Simulation summary

## Ir<sub>2</sub>Ni<sub>5</sub>Pt<sub>7</sub>Ag<sub>2</sub> [I-42m, #121]
HSE03 results
remark: doubtful: it includes the strain energy of another functional's geometry
mixing enthalpy with respect to P4/mmm IrNi<sub>6</sub>Ag and P4/mmm IrPt<sub>6</sub>Ag: -105.4 meV atom⁻¹